We ran non-spin-polarized r2SCAN+rVV10//rev-vdW-DF2 in VASP on the reaction O2* → 2 O* on ZrSi2(021) (remark: the same calculation in rev-vdW-DF2 missed its lab check; these minima needn't be the lowest) and found that its activation barrier of the forward step, referenced to the local minimum just before the saddle point is 0.100 eV and its E_TS − E(local minimum just after the TS) is 5.004 eV.
When the reaction Ir(EtCp)(cod)* → Ir(cyclo[C(CHCH3)CHCHCHCH])(cod)* + H* on Ir(211) precovered with 7.7 O per nm² (1.82 nm² cell, cod: 1,5-cyclooctadiene) is calculated with rev-vdW-DF2, the r(C···H) of the scissile bond in the transition structure is 1.64 Å, the magnitude of the imaginary vibrational wavenumber at the saddle point, slab kept rigid is 517 cm^-1, the net charge on the adsorbate at the saddle point (Bader partitioning) is 0.85 e and the change in forward activation energy on including zero-point energy is -0.15 eV.
When an O atom (bonded to 1 Ga and 3 Zn; 3.58 Å from the defect) at an O vacancy (charge +2; the missing O was bonded to 4 Zn; nearest metals Zn at 2.2 Å, Zn at 2.6 Å, Zn at 2.8 Å, Ga at 3.1 Å and Zn at 3.3 Å) in amorphous gallium zinc oxide with an atomic Ga:Zn ratio of 1:2 is calculated with LAK on r2SCAN geometries (remark: such values missed their lab check; a learned potential made the glass; includes a lasting rearrangement of the glass), the oxygen-17 quadrupolar coupling C_Q is 2.06 MHz.
We ran r2SCAN+rVV10 on the removal of one surface atom as H2O(g) on α-quartz SiO2(10-10) with 7.6 vicinal silanols per nm², after adsorbing 0.8 HF per nm² (A = 1.31 nm² per surface cell) (remark: not checked against measurements; an upper bound) and found that its ΔE_rem (minimum over sites found, any ligands supplied by the surface) is 0.67 eV.
When an O atom (bonded to 3 In at 2.05 to 2.22 Å) in amorphous indium zinc oxide with an atomic In:Zn ratio of 5:1 (melt-quench model no. 3, without defects) is calculated with r2SCAN with semicore states (remark: such values missed their lab check; a learned potential made the glass), the oxygen-17 quadrupolar coupling C_Q is -3.33 MHz.
We ran r2SCAN molecular dynamics on one impact of a neutral 25 eV Ar atom on hydroxylated monoclinic HfO2(-111), with 2.3 terminal OH and 2.3 bridging OH per nm², after adding 6.1 HF per nm² (θ_i = 0°, aimed at a spot 0.1 Å from the highest-lying Hf atom, trajectory line 1.56 Å from H lying 0.9 Å above the top and 1.62 Å from H lying 0.8 Å above the top, T = 0 K, depth counted down from the host's highest atom, negative above it) (remark: one trajectory, not a mean) and found that its instantaneous separation r between the projectile and its nearest neighbour at 1.2 fs is 3.00 Å, its instantaneous separation r between the projectile and its nearest neighbour at 7.1 fs is 2.47 Å, its instantaneous separation r between the projectile and its nearest neighbour at 13 fs is 2.04 Å, its instantaneous separation r between the projectile and its nearest neighbour at 19 fs is 1.74 Å, its instantaneous separation r between the projectile and its nearest neighbour at 22.9 fs is 1.59 Å and its instantaneous separation r between the projectile and its nearest neighbour at 28.7 fs is 1.75 Å.
When a surface Zn atom (bonded to 3 O, and to S of the adsorbate; 1.3 Å below the adsorbate-free surface's top heavy atom) beside intact adsorbed EtSH on ZnO(0001) (wurtzite, hydroxylated, 5.6 bridging OH/nm²) (adsorbate coverage of 0.92 per nm²) is calculated with HSE06 ΔSCF on r2SCAN+rVV10 geometries (remark: its lab check passed, but had no case like this; the slab has an unscreened polarization field; the slab's own field lowers the top's lines by roughly 0.2 eV against the substrate's; at best metastable, as a reacted form is lower; a bond of the surface opens), the Zn 2p3/2 binding energy shift relative to the substrate peak is 0.46 eV.
When the gas-phase ligand exchange via proton transfer HfI4 + CH3CH(CH3)OH → Hf(CH3CH(CH3)O)I3 + HI is calculated with transition-state theory with Eckart tunneling on ωB97M-V//ωB97X-D3(BJ) (remark: this method missed its lab check on rates), the log10 of the per-collision reaction probability at 100 °C in the high-pressure limit is -4.4, the log10 of the per-collision reaction probability at 200 °C in the high-pressure limit is -4.6, the log10 of the per-collision reaction probability at 300 °C in the high-pressure limit is -4.8 and the log10 of the per-collision reaction probability at 400 °C in the high-pressure limit is -4.9.